We ran optB86b-vdW on r²SCAN geometries on dissolved Pt in HfC (space group Fm-3m) (rich limits from the elemental reference phases or the onset of spontaneous vacancy formation, neglecting secondary compound phases) (remark: the same calculation in r2SCAN missed its lab check) and found that its activation energy for C-vacancy-mediated diffusion at equilibrium under Hf-rich conditions, referenced to the most stable site is 3.74 eV and its activation energy for C-vacancy-mediated diffusion at equilibrium under C-rich conditions, referenced to the most stable site is 6.14 eV.
When an ordered monolayer of the phosphonic acid C2H7O3P (R-PO(OH)2 → RPO3H* + ½ H2, R = ethyl) on bare (111)-oriented silver surface is calculated with rev-vdW-DF2 (remark: not checked against measurements; a small difference, which magnifies errors), the reaction energy per additional molecule as coverage goes from 3.47 to 3.97 nm⁻² (negative if favourable) is -1.7 eV and the reaction energy per additional molecule as coverage goes from 3.97 to 4.63 nm⁻² (negative if favourable) is -0.5 eV.
We ran hybrid DFT (HSE06) on the complex formed by a missing Si atom and Si-site Al in 4H-SiC (space group P63mc) (h and k Si sites, moment 1 μB for q = 0 and 2 μB for q = -1, metastable structure for q = 0) (remark: the same atoms are lower as another defect; may be a broken-symmetry spin state; the spin is unsure; the pair isn't bound at some charges; such energies were too low in their lab check) and found that its vertical optical emission energy, conduction band to defect, charge 0 before capture is 2.22 eV, its E_opt (vertical), electron photoionization to the conduction band from charge -1 is 2.79 eV, its vertical transition energy for radiative hole capture, initial charge state -1 is 0.35 eV and its vertical absorption energy for exciting a valence band electron to the defect at charge 0 is 0.92 eV.
We ran binary-encounter-Bethe (BEB) theory on G0W0 levels//ωB97X-D3(BJ) on gaseous Ge(NH2)4 (name: tetraaminogermane) (remark: not checked against measurements) and found that its ionization rate constant K_iz for Maxwellian electrons at T_e = 2 eV is 4.5e-16 m³/s, its ionization rate constant K_iz for Maxwellian electrons at T_e = 3 eV is 3.4e-15 m³/s, its ionization rate constant K_iz for Maxwellian electrons at T_e = 5 eV is 2.1e-14 m³/s and its ionization rate constant K_iz for Maxwellian electrons at T_e = 10 eV is 1e-13 m³/s.
We ran DFT-PBEsol on the band of the N-H stretch of hydrogen-bonded NH2 bonded to Mo (one mode per cell) at the reacting site after the step O-MoOCl3* + NH3 → O-MoOCl2(NH2)* + HCl (earlier: MoOCl4 binds at O-H and loses Cl as HCl) on α-cristobalite SiO2(101) slab bearing 4.9 single silanols (≡Si-OH) per square nanometer of surface (1.6 nm² surface cell) (remark: such values missed their lab check in r2SCAN+rVV10; the product may have lower forms) and found that its vibrational frequency in the harmonic approximation is 3119 cm^-1.
When the etch step (*Ge)2(*GeH)Ge(OH) + H2O(g) → (*Ge)2Ge(OH)2 + *GeH2 (H2O breaking the Ge-Ge dimer bond) on slab of Ge(100)-(2×1) with one OH and one H bonded to every dimer, OH lining one side of the row and H the other (reacting Ge with initial Ge–O 1.80 Å and Ge–Ge 2.44, 2.45, 2.51 Å, 2.51 Å bond cleaved, 1.28 nm² supercell) is calculated with r²SCAN+rVV10 (remark: this method missed its lab check on barriers), the intrinsic activation barrier (referenced to the adsorbed reactants) is 1.22 eV, the transition-state energy minus the sum of the isolated reactant energies is 0.52 eV and the backward activation energy E_a,b is 0.74 eV.
When an F atom (bonded to W, and to Co of the surface; F-W 1.94 Å, F-surface Co 2.14 Å; one of 2 alike) of intact adsorbed WF6 on bare (0001)-oriented cobalt surface (adsorption density 1.19 nm⁻²) is calculated with r²SCAN+rVV10 (remark: partly dissociated, with a bond stretched by over 18%), the z − z(top heavy atom of the adsorbate-free surface) is 2.2 Å.
When the reaction Si-CH3 + HBr → Si-Br + CH4 of one molecule with one Si-CH3 bond in a-SiC:H with 42 at.% H (modeled as Si40C44H60) (at one 1.88 Å bond chosen for a low-lying TS, where the attacked Si has 4 C neighbors and the leaving C has 3 H and 1 Si, at 106°, 108° and 120° to the bond) is calculated with r²SCAN+rVV10 (remark: this method missed its lab check on reaction energies; the glass is a bond-switching model), the G(products) − G(reactants) at 25 °C with the by-product in the gas phase and each gas at 1 bar is -1.15 eV, the G(products) − G(reactants) at 400 °C with the by-product in the gas phase and each gas at 1 bar is -1.12 eV and the G(products) − G(reactants) at 900 °C with the by-product in the gas phase and each gas at 1 bar is -1.06 eV.
When an In atom (neighbours O at 2.07, 2.17, 2.23, 2.41 and 2.45 Å; H at 1.78 Å; nearest metal Zn at 2.98 Å; 1.78 Å from the defect) at interstitial H (charge -1; as H on metal; nearest metals In at 1.8 Å, Zn at 2.7 Å, In at 2.8 Å, Zn at 2.9 Å and Zn at 2.9 Å) in amorphous In-Zn mixed oxide with a molar In-to-Zn ratio of 1:5 is calculated with r²SCAN ΔSCF (remark: not checked against measurements; a learned potential made the glass; usually not the lowest form at this charge; includes a lasting rearrangement of the glass; without the cell's charged background, about 0.2 eV higher per unit of positive charge), the E_B(In 3d) − ⟨E_B(In 3d, defect-free film)⟩ is -0.12 eV.
When the etch step *RuCl + *Cl → RuCl2(g) (the Ru is an adatom, and takes Cl from the terrace) on RuAl(110), terrace coverage 6.0 Cl/nm² (1.00 nm² supercell) is calculated with RPBE//r²SCAN+rVV10 (remark: not checked against measurements; its electronic state is in doubt; r2SCAN+rVV10's magnetism here may be an artefact), the activation energy is 0.84 eV and the activation energy of the reverse reaction, measured from the adsorbed products is 0.62 eV.
When the recoil ejection of Al from the surface of rearranged form of amorphous Al2O3 with OH (kick along the outward normal to the Al atom, which has 4 Al-O bonds to the surface and lies 3.04 Å below the highest atom, 1.11 nm² cell at 0 K) is calculated with r²SCAN molecular dynamics (remark: not checked against measurements; it probably comes clear as an ion, and the cost of making it neutral is counted; a learned potential made the glass), the threshold energy for recoil ejection is 20.2 eV and the ratio of threshold recoil energy to frozen-atom removal energy is 1.20.
We ran LAK on r²SCAN geometries on a Ga atom (bonded to 5 O; 3.97 Å from the defect) at interstitial H (charge +1; as a hydroxyl; nearest metals Ga at 2.4 Å, In at 2.5 Å, In at 2.8 Å, In at 2.9 Å and In at 3.0 Å) in amorphous In-Ga-Zn oxide (In:Ga:Zn = 3:2:1) (remark: such values missed their lab check; a learned potential made the glass) and found that its ⁷¹Ga QCC (C_Q) is 15.9 MHz.
When a single S-for-Sc substitution in the terminating Sc plane of ScSi(010) (axes c < a < b, S relaxes off the site) is calculated with RPBE on rescaled rev-vdW-DF2 geometries (remark: the same calculation in rev-vdW-DF2 missed its lab check on pure metals; metastable, as the impurity lies over 1 eV lower away from the site), the S-for-Sc substitutional energy with μ(S) = E(H2S, gas) − E(H2, gas) and μ(Sc) = E(solid Sc) per atom is 1.36 eV and the segregation energy E_seg with respect to the same type of site at a depth of 4.8 Å (negative if this site is favoured) is -1.30 eV.
We ran PBE0-D3(BJ)//ωB97X-D3(BJ) on SnCl2 + HBr → SnBrCl + HCl (gas-phase protonolysis) and found that its 298 K reaction enthalpy is -13.1 kJ/mol.
We ran r²SCAN+rVV10 on a single In atom adsorbed at the B step edge (triangular microfacet) of Rh(111) (remark: this method missed its lab check on metal adatoms; the slab's magnetism may be an artefact) and found that its E_ads at the step foot (vs. free atom, negative = bound) is -4.512 eV.
We ran optB88-vdW//rev-vdW-DF2 on dissociation of adsorbed SiH3Cl into SiH3* and Cl* on the Ru/Si-terminated (110) surface of CsCl-type RuSi at an O precoverage of 13.4 nm⁻² (supercell area of 0.97 nm²) (remark: the same calculation in rev-vdW-DF2 missed its lab check on clean surfaces' barriers; the layer has a lower arrangement that the search missed; the barrier may be too high, as the path starts above the reactants' lowest state; the surface itself rearranges; counts from the reactant's rearranged layer; the top may be too high, as its layer is in a higher form than the reactant's; may include a further rebuilding of the surface) and found that its apparent activation barrier, referenced to the gas-phase reactant is 2.38 eV.
We ran LAK on r²SCAN+rVV10 geometries on 2H-MoS2 (P63/mmc) substitutionally doped with silicon to 7.7×10²⁰ cm⁻³ (2.08% of the sulfur sites) (bulk layered material, ordered neutral dopants, lattice constants fixed at pristine r2SCAN+rVV10 values, SOC neglected) (remark: not checked against measurements; one dopant per cell can't show mixed charge states) and found that its free-carrier-to-dopant ratio n_free/N_dop (carriers in host bands) is 0.00.
We ran r²SCAN+rVV10 on the reaction Sr-O + H2 → Sr-H + H-O of one molecule with one Sr-O bond in amorphous SrTiO3 (at one 2.36 Å bond picked as typical, with the attacked Sr bonded to 8 O, and the leaving O to 1 Ti and 3 Sr at angles of 102°, 110° and 118° to the bond, with the molecule beside it, before it reacts) (remark: a learned potential made the glass) and found that its Sr(attacked)–O(leaving) distance is 2.36 Å, its r(Sr_attacked–H_mol) for the molecule's attacking atom is 2.89 Å, its distance between the molecule's attacking and transferred hydrogen atoms is 0.76 Å and its distance of the transferred hydrogen atom from the leaving oxygen atom is 3.35 Å.
We ran hybrid DFT (HSE06) on a vanadium interstitial defect in zincblende Si0.5Ge0.5 (space group F-43m) (an ordered alloy, charge 0, spin 1/2, about C3v symmetry, nucleus: Si with 4 Ge at 2.40 Å, 9.93 Å from the atom with the most spin, mean of 3 alike) (remark: the ground state is unsure) and found that its ∫(ρ↑ − ρ↓) dV over the atom's Voronoi cell is -0.001 electrons and its net s-electron spin within the atom's projector augmented-wave sphere is -0.001 electrons.
We ran HSE06 on r²SCAN geometries on an In atom (bonded to 6 O; 3.14 Å from the defect) at interstitial H (charge -1; as H on metal; nearest metals In at 1.8 Å, In at 1.9 Å, Ga at 2.8 Å, In at 3.1 Å and In at 3.4 Å) in amorphous In-Ga mixed oxide with a molar In-to-Ga ratio of 3:1 (remark: such values missed their lab check, which had only other elements; a learned potential made the glass; usually not the lowest form at this charge) and found that its ¹¹⁵In nuclear quadrupole coupling constant (C_Q) is -128 MHz.
We ran DFT (r2SCAN) on tetragonal (P42/nmc) HfO2 with Se on 1.56% of the anion sites (stress-free, Hf32O63Se cell) (remark: not checked against measurements; the tetragonal cell is distorted, and is tetragonal only on average; the cell is held, and may deform if free) and found that its ⟨ε_∞⟩ is 4.69.
We ran HISS on the complex formed by a H interstitial defect and a missing O atom in ordered Hf0.5Zr0.5O2 (space group Pc) (2Hf+1Zr-coordinated O site (mean 2.11 Å), net spin polarization 0 μB in the +3 charge state and 1 μB in the +2 charge state) (remark: one charge is never the lowest (negative U); the pair isn't bound at some charges; the host also self-traps holes; such values missed their lab check) and found that its emission linewidth at 0 K for hole capture by the +2 charge state is 0.52 eV.
We ran ωB97X-D3(BJ) on gaseous Co(SiH3)(CO)3⁺ (doublet, rearranged, cation of: tricarbonyl(silyl)cobalt) and found that its net atomic charge of cobalt in the Hirshfeld scheme is 0.20 e and its unpaired spin population on cobalt from Hirshfeld analysis is 1.15.
We ran DFT (r2SCAN) on interstitial O atom in the vicinity of the a-ZrO2/a-Al2O3 interface (4.4 Å into amorphous ZrO2 from interface 2, bonded to 2 O + 1 Zr at charge +2 and to 3 Zr at charge -2) (remark: one site in one model; a metastable level in HSE06; the glass itself may hold the carrier; includes a wider rearrangement of the stack; the defect moves or rebonds away from this site; its depth differs with its charge; the same calculation in HSE06 missed its lab check) and found that its defect level (-1/-2) above E_V of a-ZrO2 is 0.97 eV.
When magnesium interstitial in amorphous Nb2O5 (q = +2, midgap Fermi level, mean over the most stable site in each supercell) is calculated with HSE06 on r²SCAN geometries (remark: not checked against measurements; a learned potential made the glass; the glass settled further in some cells), the dissolution energy with respect to a free Mg atom is -7.32 eV.
When a Si atom (in H7NSi3; bonded to 2 H and N, and to N of the surface; one of 2 alike) of reacted trisilylamine (split into H7NSi3 (on N) and 2 × H (on Ga)) on clean (10-10)-oriented GaN surface (adsorption density 1.01 nm⁻²) is calculated with r²SCAN on r²SCAN+rVV10 geometries (remark: other products may be lower), the Si Bader charge (ground state) is 2.84 e, the atoms-in-molecules (AIM) charge on Si with the core vacancy present and its charge counted is 2.33 e and the adsorbate Bader electron gain in the core-hole state (overstates charge transfer) is 0.47.
When Bi at the coincidence interface of Mo(110) with N-terminated TiN(111) (most stable site, one solute atom per 0.98 nm², matched at 14:13 surface cells, rotated by 0.8°, TiN strained by 0.2% and -2.7%) is calculated with DFT (r2SCAN) (remark: an idealized interface, with no sites tried inside the TiN), the shortest Bi-Mo distance from the solute is 2.75 Å, the shortest Bi-N distance from the solute is 3.75 Å, the q_Bader of the Bi solute is -0.40 e and the Voronoi cell volume of the Bi solute is 17.7 Å³.
When Mg on C's site next to interstitial H in C (space group Fd-3m) (net spin 2 μB at charge +1 and 1 μB at charge 0) is calculated with DD-r²SCAN, the mass-weighted displacement ΔQ between charge states +1 and 0 is 0.59 amu^½ Å and the largest shift in atomic position between the relaxed +1 and 0 charge states is 0.21 Å.
When the gas-phase dissociation BMe2(dmp) → BMe(dmp) + CH3 (dmp: 3-dimethylaminopropyl) is calculated with PBE0-D3(BJ)//ωB97X-D3(BJ) (remark: not checked against measurements), the ΔE_diss(0 K) is 3.87 eV.
When Ni on Mg's site in MgO (space group Fm-3m) (charge +2, atom: Mg with 6 O at 2.04 to 2.35 Å, 4.3 Å from the defect) is calculated with PBEsol ΔSCF on r²SCAN geometries (remark: such values missed their lab check, which had only other elements; the frozen core may make Mg's shifts 10 to 20% too large), the Mg 2p core-level shift (CLS) referenced to the ideal bulk crystal is 0.77 eV.
When N on O's site next to Si on Hf's site in HfO2 (space group Pca21) (charge 0, spin 1/2, on the O site with 3 Hf at a mean 2.10 Å, about C1 symmetry, nucleus: O with 4 Hf at 2.11 to 2.27 Å, 2.88 Å from the atom with the most spin) is calculated with r²SCAN on HSE06 geometries (remark: this charge is never the stable one; the electron may be partly the host's own), the eQV_zz/h at the ¹⁷O nucleus is -1.60 MHz and the ∫(ρ↑ − ρ↓) dV over the atom's Voronoi cell is 0.017 electrons.
When one Si atom on free-standing pristine monolayer 1H-WSe2 (at the transition state for passing through) is calculated with r²SCAN+rVV10 (remark: bonds of the sheet break open; new bonds form within the sheet), the ω_max of the guest (harmonic, fixed sheet) is 546 cm^-1, the 2nd highest guest harmonic frequency in the rigid-sheet approximation is 308 cm^-1 and the ω_harm of the guest (3rd highest mode, frozen sheet) is 254 cm^-1.